{"compound": "aqueous conversion of [Sr(C5H7O2)(H2O)6]⁺ (dodecahedral, singlet, ligand bound by 2 carbonyl O) to [Sr(C5H7O2)(H2O)7]⁺ (tricapped trigonal prismatic, singlet, ligand bound by 2 carbonyl O)", "system": "balanced by liquid water; ligand, in any protonation state: acetylacetonate", "method": "ωB97M-V/SMD//B3LYP-D4 with no outer waters", "remark": "not checked against measurements", "standard Gibbs free energy change at 25 °C [kJ/mol]": 10.2}
{"compound": "amorphous InGaZnO4 of low density (5.24 g/cm³)", "system": "O atom (bonded to 1 In, 1 Ga and 1 Zn; 3.38 Å from the defect) at interstitial H (charge -1; as H on metal; nearest metals In at 1.9 Å, In at 2.1 Å, Ga at 3.1 Å, Zn at 3.3 Å and Zn at 3.5 Å)", "method": "HSE06 on r2SCAN geometries", "remark": "such values missed their lab check; a learned potential made the glass; usually not the lowest form at this charge", "oxygen-17 quadrupolar coupling C_Q [MHz]": 5.59}
{"compound": "(201) surface of antipolar orthorhombic (Pbca) HfO2", "system": "long axis a, with water at a chemical potential of -1.5 eV from a free molecule's energy at 0 K, lowest termination found", "method": "r2SCAN+rVV10", "remark": "not checked against measurements", "surface energy [J/m²]": 1.99, "water coverage [H2O per nm²]": 0}
{"compound": "surface reaction PO(ads) → O(ads) + P(ads) on Al/Rh-terminated RhAl(110)", "method": "RPBE//rev-vdW-DF2", "remark": "not checked against measurements", "ΔE_r (each adsorbed species calculated separately) [eV]": 0.11}
{"compound": "(Zn, W)-codoped w-AlN with Zn on 12.5% and W on 4.17% of cation sites", "system": "0 GPa, Al40Zn6W2N48 quasirandom supercell, single configuration", "method": "DFT-PBEsol", "√(C_33^D/ρ) [km/s]": 8.97}
{"compound": "a shorted capacitor of wurtzite ZnO (0001) between Pt(111) electrodes", "system": "8 cation planes thick, fcc Pt strained to fit the film, abrupt single-domain model", "method": "LDA on r2SCAN+rVV10 geometries", "remark": "not checked against measurements; carriers spilled into the film in r2SCAN+rVV10, so barriers and fields reflect a pinned band edge, not the interface", "out-of-plane electric field E_z inside the film (negative if antiparallel to P) [MV/cm]": 3.2}
{"compound": "monoclinic P21/c Hf0.5Zr0.5O2 with 12.5% of the cation sites substituted by P and 3.12% left vacant for charge compensation", "system": "0 GPa, Zr14Hf13P4O64 quasirandom supercell, single configuration", "method": "r2SCAN+rVV10", "mean static k value at fixed strain": 19.5, "smallest principal value of ε_r^S (static)": 16.5, "second-largest principal static permittivity at constant strain": 18.5, "maximum principal value of the clamped static dielectric tensor (constant strain)": 23.5}
{"compound": "wurtzite ZnO", "space_group": "P63mc", "system": "Cu on Zn's site next to interstitial H, charge +1, Cs symmetry, local vibrational mode: the highest of 4, mainly a stretch of O-H", "method": "RPBE at r2SCAN's lattice", "harmonic wavenumber [cm⁻¹]": 3458}
{"compound": "gaseous AlF3(thf)⁻", "system": "doublet, rearranged, anion of: trifluoro(tetrahydrofuran)aluminium", "method": "ωB97X-D3(BJ)", "zero-point vibrational energy (ZPVE) [eV]": 3.286}
{"compound": "amorphous In-Zn oxide (In:Zn = 1:3)", "system": "O atom (bonded to 2 In and 2 Zn at 2.07 to 2.29 Å), defect-free, quenched sample 3", "method": "HSE06 on r2SCAN geometries", "remark": "such values missed their lab check; a learned potential made the glass", "oxygen-17 quadrupolar coupling C_Q [MHz]": -2.59}
{"compound": "clean platinum (111) surface", "system": "reaction MoO2Cl2 → MoO2Cl* + Cl* at a full inhibitor layer of bis(dimethylamino)dimethylsilane (bound by SiMe2(NMe2)2 → SiC6H17N2* + ½ H2; 1.2 per nm²), less one molecule per cell,, 10 Pa gas pressure, 1.67 nm² cell", "method": "transition-state theory on rev-vdW-DF2//r2SCAN+rVV10", "remark": "not checked against measurements; the product can fall back, so it assumes a further step that takes 1 s; with estimated vibrations", "log10(r_net / s⁻¹) per site at 250 °C, competing reactions neglected": 1.8, "log10(r_net / s⁻¹) per site at 400 °C, competing reactions neglected": -1.5, "log10(r_net / s⁻¹) per site at 550 °C, competing reactions neglected": -3.6}
{"compound": "Ga2I6 sublimation to GaI3 vapor (per 1/2 mol of Ga2I6)", "system": "crystalline molecular solid, P21/c symmetry, primitive-cell Z = 2", "method": "r2SCAN-D4//rev-vdW-DF2", "remark": "the same calculation in rev-vdW-DF2 missed its lab check on differences between like compounds", "vibrationless sublimation energy Δ_subE at 0 K [kJ/mol]": 89.5, "subl. enthalpy (298 K) [kJ/mol]": 84.6}
{"compound": "4H-silicon carbide", "system": "substitutional nitrogen impurity at the carbon site complexed with a carbon vacancy, 4H polytype, charge +1, on the C site with 4 Si at 1.89 Å and the C site with 4 Si at 1.88 to 1.90 Å, atom: Si with 2 C at 1.86 to 1.97 Å and 1 N at 1.90 Å, 1.8 Å from the defect", "method": "PBEsol ΔSCF on r2SCAN geometries", "remark": "such values missed their lab check; the frozen core may make Si's shifts 10 to 20% too large", "Si 2p core-level shift relative to the same site in the perfect crystal [eV]": 0.53, "ΔE_B(Si 2p) relative to the perfect-crystal Si site average [eV]": 0.51}
{"compound": "wz-AlN with a cation-site In concentration of 16.7%", "system": "(0001) film, ε_xx = ε_yy = 0%, single SQS cell (Al40In8N48)", "method": "r2SCAN+rVV10", "remark": "this method missed its lab check", "optical dielectric constant normal to the c-axis": 4.58, "ε_zz^∞ (z ∥ c)": 4.79}
{"compound": "wz-Al0.67Sc0.33N with a cation-site Ga concentration of 16.7%", "system": "ε = +1% (biaxial), (0001) film, Al24Sc16Ga8N48 SQS supercell, collective wurtzite-to-wurtzite inversion via the layered-hexagonal geometry", "method": "DFT-r2SCAN", "remark": "the same calculation in r2SCAN+rVV10 missed its lab check; real films switch at far lower fields", "intrinsic coercive field from the maximum slope of the switching path, forward [MV/cm]": 20.5, "theoretical intrinsic coercivity from the steepest slope of the polarization-reversal path, backward [MV/cm]": 20.5}
{"compound": "Ru(0001) with a quarter monolayer of atomic oxygen adsorbed at hcp hollows in a (2×2) arrangement", "system": "O atom (bonded to 2 O) of intact adsorbed O3, 0.99 nm⁻² coverage", "method": "r2SCAN ΔSCF on r2SCAN+rVV10 geometries", "remark": "at best metastable, as a reacted form is lower", "O 1s core-level binding energy relative to E_F (calibrated against one experimental peak) [eV]": 532.22}